compound	space group	method	result
YZn2	No. 74	phonons alone in PBEsol, at 300 K	mean free path of electrons at 300 K 4.7 nm
Li2SeI6	C2/m	HSE06	computed band gap 1.63 eV